Simulation summary

Rb₂VSeCl₅ [I4mm, No. 107] by PET-MAD-S 1.6 (machine-learned potential) → volume 27.3 Å³/atom